Ru adatom on free-standing 1H-MoSe2 monolayer with a MoSe_3 vacancy cut from the upper face, one Mo removed with three of its Se neighbours, where it lands from above
functional: r2SCAN+rVV10
remark: this method missed its lab check
z (mid-plane of the sheet = 0): 0.20 Å

amorphous form of InGaZnO4, Ga atom (bonded to 4 O; 2.88 Å from the defect) at interstitial H (charge +1; as a hydroxyl; nearest metals In at 2.3 Å, Ga at 2.4 Å, In at 2.5 Å, Ga at 2.6 Å and Ga at 2.9 Å)
functional: LAK on r2SCAN geometries
remark: such values missed their lab check; a learned potential made the glass
C_Q(⁷¹Ga): -13.0 MHz

Xe + Pt system (two neutral atoms in free space), lowest electronic state found, spin-unrestricted
functional: scalar-relativistic PBE0
remark: unlike r2SCAN's
twice the total spin projection (2S_z) at 0.7 Å: 2

beta-trisilicon tetranitride, (P(Si)–V(Si)) defect complex, charge -3, Cs symmetry, local vibrational mode: the 2nd highest of 3 found about its light atoms, mostly of atoms other than the defect's P, in a phonon gap
functional: RPBE at r2SCAN's lattice
remark: its lab check passed, but had no case like this; further local modes may be missing
harmonic vibrational frequency: 787 1/cm